{"compound": "MnFe2Pt", "space_group": "#166", "method": "DFT-r2SCAN", "remark": "not the ground state", "frequency of the lowest Γ-point optical mode (negative values denote imaginary frequencies) [cm⁻¹]": 75.14}
{"compound": "PbZn3S3Te", "space_group": "#156", "method": "BEEF-vdW", "average volume per atom [Å³ per atom]": 26}
{"compound": "NbOClBr2", "space_group": "#5", "method": "r2SCAN+D3(BJ)", "E_form [eV atom⁻¹]": -1.8}
{"compound": "Cd2Ta2O7", "space_group": "Fd-3m", "method": "HSE06+BSE", "n at 589 nm including e–h interaction": 2.338}
{"compound": "SrNi2As2", "space_group": "#164", "method": "DFT-r2SCAN", "D(E) averaged from about 0.2 eV below to about 0.2 eV above EF [states/eV per atom]": 0.583, "direction-averaged Drude plasma frequency [eV]": 4.570, "bare in-plane plasma frequency ωp,ab [eV]": 5.026, "unscreened plasma frequency along c [eV]": 3.485, "mean ρ0 × λ over crystal directions [10⁻¹⁶ Ω m²]": 12.88, "ab-plane ρ × λ [10⁻¹⁶ Ω m²]": 10.72}
{"compound": "PbMoSe4", "space_group": "#88", "method": "DFT-PBEsol", "remark": "without LO-TO splitting", "maximum zone-center phonon frequency (no LO-TO splitting) [cm⁻¹]": 327}
{"compound": "VWP2", "space_group": "#164", "method": "r2SCAN-L", "E_form [eV atom⁻¹]": -0.6}
{"compound": "Ta2TiCo9", "space_group": "#164", "system": "-3% (0001) biaxial strain", "method": "EAM (force field)", "E(ε) − E(0) [meV atom⁻¹]": 28.79, "mean in-plane normal stress in the tension-positive convention [GPa]": -13.19}
{"compound": "AgCu5", "space_group": "#123", "method": "DFT-HSE06", "average volume per atom [Å³ per atom]": 13}
{"compound": "Nb4N2SnS", "space_group": "P-6m2", "method": "DFT-PBEsol", "D(E) averaged from about 0.2 eV below to about 0.2 eV above EF [states/eV per atom]": 0.683, "modulus of rigidity (Hill average) [GPa]": 54.55, "polycrystalline Young's modulus (Hill) [GPa]": 149.1, "C11 [GPa]": 224.3, "C12 [GPa]": 145.4, "C13 [GPa]": 167.8}
{"compound": "BaPt", "space_group": "P63/mmc", "method": "MACE-MPA-0 (machine-learned potential)", "frequency of the lowest Γ-point optical mode (negative values denote imaginary frequencies) [cm⁻¹]": 41.89}
{"compound": "Cd2HgO3", "space_group": "#166", "method": "DFT-HSE06", "calculated band gap [eV]": 1.4}
{"compound": "MgLa2ZrO6", "space_group": "#148", "method": "DFT-HSE06", "ρ_calc [g/cm³]": 6.195, "average nearest-neighbour interatomic distance [Å]": 2.134, "lattice constant a [Å]": 5.741, "lattice constant c [Å]": 13.79, "average Zr-site bond length (6 nearest neighbors) [Å]": 2.078}
{"compound": "MgBe2ZnS4", "space_group": "P-42m", "system": "-1% biaxial strain in the (001) plane", "method": "SOGGA", "remark": "without LO-TO splitting", "maximum zone-center phonon frequency (no LO-TO splitting) [cm⁻¹]": 575}
{"compound": "antiperovskite Sc3InN", "space_group": "Pm-3m", "method": "DFT-HSE06", "frequency of the lowest Γ-point optical mode (negative values denote imaginary frequencies) [cm⁻¹]": 155.8}
{"compound": "KNaZn2P2", "space_group": "P-3m1", "method": "DFT-r2SCAN", "average volume per atom [Å³ per atom]": 22}
{"compound": "ordered In0.75Al0.25Sb0.25As0.75", "space_group": "#25", "system": "with the lattice vectors of In3AlSbP3", "method": "DFT-r2SCAN", "remark": "without LO-TO splitting", "maximum zone-center phonon frequency (no LO-TO splitting) [cm⁻¹]": 366}
{"compound": "Pb2Cd3STe4", "space_group": "R3m", "method": "DFT-PBEsol", "effective mass of electrons [m0]": 0.18}
{"compound": "Mg2Pb3", "space_group": "R-3m", "method": "DFT-PBEsol", "remark": "without LO-TO splitting", "maximum zone-center phonon frequency (no LO-TO splitting) [cm⁻¹]": 195}
{"compound": "ZrSbSe", "space_group": "#71", "method": "MACE-MPA-0 (machine-learned potential)", "average volume per atom [Å³ per atom]": 23}
{"compound": "LiYS2", "space_group": "#166", "method": "LDA+SOC", "calculated band gap [eV]": 1.7}
{"compound": "Ta2W2MoN5", "space_group": "#156", "method": "AM05", "E_form [eV atom⁻¹]": -0.9}
{"compound": "MgGaAsO", "space_group": "#29", "method": "DFT-PBEsol", "E_form [eV atom⁻¹]": -1.3}
{"compound": "NbNi2Ga", "space_group": "#225", "system": "with the lattice vectors of VNi2Ga", "method": "DFT-r2SCAN", "remark": "without LO-TO splitting", "maximum zone-center phonon frequency (no LO-TO splitting) [cm⁻¹]": 247}
{"compound": "In3Al2N2Sb3", "space_group": "#160", "method": "MACE-MPA-0 (machine-learned potential)", "E_form [eV atom⁻¹]": 0.1}
{"compound": "SrMgPdSnGe", "space_group": "C2221", "method": "r2SCAN+rVV10", "E_form [eV atom⁻¹]": -0.6}
{"compound": "KCa2InCl6", "space_group": "R3", "method": "MACE-MPA-0 (machine-learned potential)", "E_form [eV atom⁻¹]": -2.1}
{"compound": "CdGeN2", "space_group": "#122", "method": "DFT-PBEsol", "remark": "without LO-TO splitting", "maximum zone-center phonon frequency (no LO-TO splitting) [cm⁻¹]": 759}
{"compound": "TiPdIn", "space_group": "#194", "method": "DFT-PBEsol", "D(E) averaged from about 0.2 eV below to about 0.2 eV above EF [states/eV per atom]": 0.753, "direction-averaged Drude plasma frequency [eV]": 4.432, "bare in-plane plasma frequency ωp,ab [eV]": 2.763, "unscreened plasma frequency along c [eV]": 6.607, "mean ρ0 × λ over crystal directions [10⁻¹⁶ Ω m²]": 10.89, "ab-plane ρ × λ [10⁻¹⁶ Ω m²]": 24.49}
{"compound": "TaNb2MoCo2", "space_group": "Fmm2", "method": "r2SCAN+rVV10", "D(E) averaged from about 0.2 eV below to about 0.2 eV above EF [states/eV per atom]": 0.871}
{"compound": "CaFe2Al3", "space_group": "P4/mmm", "method": "HISS", "remark": "without LO-TO splitting", "maximum zone-center phonon frequency (no LO-TO splitting) [cm⁻¹]": 327}
{"compound": "ZnPdNiIn", "space_group": "#216", "method": "BLYP", "E_form [eV atom⁻¹]": -0.2}